Calculated properties

Task: estimate the G₀W₀@r²SCAN result for Pb3SbTe2 [P-3m1] (start: r²SCAN).
Answer: excited-electron lifetime at 2 eV from one-shot GW 17.7 fs, G0W0 electron inelastic mean free path at 2 eV 16.8 nm, hot-hole lifetime at 2 eV (G0W0) 3.6 fs, inelastic scattering length of holes at 2 eV in the G0W0 approximation 2.6 nm and G0W0 electron inelastic mean free path at 5 eV 2.4 nm

Task: estimate the r²SCAN result for O4PtZn2 [Imma].
Answer: ρ_calc 8.28 g/cm³, energy relative to competing phases 13 meV atom⁻¹ and cohesive energy of the solid 4.07 eV atom⁻¹

Q: What does r²SCAN+rVV10 give for a (101)-oriented surface of C4H11NBr2 [Pnma]?
A: The VBM depth below vacuum is 5.76 eV.

Q: What does r²SCAN give for Al2BiMo2O12Sm [P21] (remark: 4f levels left out)?
A: The calculated bandgap energy is 2.21 eV.

Q: What does r²SCAN give for BiO2Tl [Pm]?
A: The volume per atom is 20.4 Å^3/atom.

Q: What does r²SCAN+rVV10 give for AlIn3Se10Ti2 [Cm]?
A: The volume per atom is 24.6 Å^3/atom.

Q: What does r²SCAN+rVV10 give for KNaRuOsO6 [R-3]?
A: The calculated bandgap energy is 0.43 eV.

Q: What does HSE give for Mn2N4WZn [Pmn21]?
A: The enthalpy of formation is -0.46 eV atom⁻¹.

Q: What does r²SCAN+rVV10 give for AlPSi [P3m1]?
A: The volume per atom is 20.4 Å^3/atom.

Q: What does HSE give for As4Ge5P25 [P-1]?
A: The calculated smallest direct gap is 0.84 eV and the calculated E_gap with SO coupling is 0.84 eV.

Q: What does r²SCAN+rVV10 give for Cd3GeLi2SSe2Te3 [Cm]?
A: The volume per atom is 29.3 Å^3/atom.

Task: estimate the r²SCAN result for the (010) surface of CrTaO4 [P2/c].
Answer: E_surf 1.55 J/m²

Q: What does r²SCAN+U give for Fe5NbO10 [P-1] (remark: without LO-TO splitting)?
A: The highest Γ-point phonon frequency is 754 1/cm.

Task: estimate the r²SCAN result for N2SrTi [P4/nmm].
Answer: bulk elastic modulus 131 GPa

Task: estimate the GGA-PBEsol result for 3R-AgO2Rh.
Answer: total magnetic moment per atom 0.00 μB per atom

Q: What does r²SCAN give for B2Be2O5 [P21]?
A: The enthalpy of formation is -2.73 eV atom⁻¹.

Task: estimate the HSE result for Be2PoTe [R3m].
Answer: calculated smallest direct gap 3.05 eV

Q: What does r²SCAN give for Al2H2MgN9Ti5 [R3m]?
A: The ρ_calc is 4.01 g/cm³, the cohesive energy of the solid is 5.64 eV atom⁻¹ and the N(EF) is 0.214 per eV per atom.

Task: estimate the PBEsol with the coupling to phonons result for Li2ScTiB6 [P-6m2].
Answer: Sommerfeld constant γ 8.39 mJ/(mol K²)

Q: What does HSE06 with spin-orbit coupling where it matters, over all directions give for α-SnSe [Pnma]?
A: The conduction-band effective mass is 0.22 m₀.

Q: What does r²SCAN give for the (001) surface of LaThRu2As2O2 [P4mm]?
A: The E_surf is 1.34 J/m².

Q: What does r²SCAN+rVV10 give for BiBrNd [P4/nmm]?
A: The enthalpy of formation is -1.27 eV atom⁻¹.

Q: What does r²SCAN give for BiHf2O7Pr [P21]?
A: The volume per atom is 14.2 Å^3/atom.

Task: estimate the r²SCAN result for 15R-ZnS [R3m].
Answer: bulk elastic modulus 78 GPa
Experiment gives ZnS (phase not stated) a bulk modulus of 77.6 GPa.